{"compound": "Ta2Si", "space_group": "I4/mcm", "system": "unsupported 0.78-nm-thick nanosheet with (101) faces, made, 12 atomic layers, both faces Ta-terminated and cut 0.34 Å above the next Si layer", "method": "PBEsol on rescaled r²SCAN geometries", "remark": "this method missed its lab check on elements' work functions", "work function [eV]": 4.13}
{"compound": "adlayer of Me-amd on Al/Cu-terminated η2-CuAl(001) (axes b < c < a)", "system": "1.48 nm² cell, Me-amd: N,N'-dimethylacetamidinate", "method": "rev-vdW-DF2", "WF at 2.7 per nm² [eV]": 2.17, "layer-averaged Bader charge of the adsorbates at a surface density of 2.7 nm⁻² [e]": -0.98, "WF at 3.4 per nm² [eV]": 1.98, "layer-averaged Bader charge of the adsorbates at a surface density of 3.4 nm⁻² [e]": -0.99}
{"compound": "initially clean Nb(110) after adsorption of 4.3 Br atoms per nm²", "system": "0.92 nm² cell", "method": "r²SCAN+rVV10", "remark": "this method missed its lab check on level shifts", "work function [eV]": 4.17, "ΔΦ relative to the unmodified surface [eV]": -0.52}
{"compound": "initially clean Ru(10-10) after adsorption of 2.2 N atoms per nm²", "system": "0.92 nm² cell", "method": "r²SCAN+rVV10", "remark": "r2SCAN+rVV10's magnetism here may be an artefact; this method missed its lab check on level shifts", "work function [eV]": 5.15, "ΔΦ relative to the unmodified surface [eV]": 0.29}
{"compound": "TiSi2", "space_group": "Fddd", "system": "unsupported 0.87-nm-thick nanosheet with (111) faces, made, with a the shortest axis and c the longest, 14 atomic layers, both faces Si-terminated and cut 0.28 Å above the next Si layer, with 4.4 N atoms/nm² adsorbed in an ordered layer on the top face", "method": "PBEsol on rescaled r²SCAN geometries", "remark": "this method missed its lab check on elements' work functions", "WF (avg. of top and bottom faces) [eV]": 4.84}
{"compound": "an adlayer of NH2 on Al/Ru-terminated RuAl(110)", "system": "1.01 nm² cell", "method": "rev-vdW-DF2", "WF at 7.9 per nm² [eV]": 2.78, "layer-averaged Bader charge of the adsorbates at a surface density of 7.9 nm⁻² [e]": -0.53, "WF at 9.9 per nm² [eV]": 2.51, "layer-averaged Bader charge of the adsorbates at a surface density of 9.9 nm⁻² [e]": -0.56, "WF at 11.8 per nm² [eV]": 2.49, "layer-averaged Bader charge of the adsorbates at a surface density of 11.8 nm⁻² [e]": -0.58}
{"compound": "HfN", "space_group": "Fm-3m", "system": "unsupported 0.65-nm-thick nanosheet with (111) faces, made, 5 atomic layers, both faces Hf-terminated", "method": "r²SCAN", "remark": "this method missed its lab check on elements' work functions; magnetic here, unlike the bulk, perhaps spuriously", "work function [eV]": 4.48}
{"compound": "clean CoSi2(111) (Si-Co-Si trilayer at the surface) after uptake of 0.9 I/nm²", "system": "1.10 nm² cell", "method": "RPBE//r²SCAN+rVV10", "work function [eV]": 4.83, "ΔΦ relative to the unmodified surface [eV]": -0.22}
{"compound": "ZrN(100) slab, initially bare, with O surface coverage of 14.3 atoms per square nanometre", "system": "0.84 nm² cell", "method": "r²SCAN+rVV10", "remark": "a rebuilt layer, which a real surface needn't reach; the slab may be too thin", "work function [eV]": 5.84, "ΔΦ relative to the unmodified surface [eV]": 3.55}
{"compound": "initially clean W(100) after adsorption of 7.5 F atoms per nm²", "system": "0.80 nm² cell", "method": "RPBE//r²SCAN+rVV10", "remark": "r2SCAN+rVV10 missed its lab check on level shifts; r2SCAN+rVV10's magnetism here may be an artefact", "work function [eV]": 5.80, "ΔΦ relative to the unmodified surface [eV]": 1.62}
{"compound": "adlayer of NiCp on Al-terminated NiAl(100)", "system": "1.49 nm² cell", "method": "rev-vdW-DF2", "WF at 4.7 per nm² [eV]": 3.98, "layer-averaged Bader charge of the adsorbates at a surface density of 4.7 nm⁻² [e]": -1.38}
{"compound": "PtAl", "space_group": "P213", "system": "unsupported 0.73-nm-thick nanosheet with (100) faces, made, 6 atomic layers, both faces Al/Pt-terminated and cut 0.92 Å above the next Al/Pt layer, with 4.2 F atoms/nm² adsorbed in an ordered layer on the top face", "method": "RPBE on rescaled r²SCAN geometries", "remark": "this method missed its lab check on elements' work functions", "WF (avg. of top and bottom faces) [eV]": 5.42}
{"compound": "initially clean Rh(100) after adsorption of 3.5 Cl atoms per nm²", "system": "1.15 nm² cell", "method": "rev-vdW-DF2//r²SCAN+rVV10", "remark": "r2SCAN+rVV10 missed its lab check on level shifts", "work function [eV]": 5.08, "ΔΦ relative to the unmodified surface [eV]": -0.30}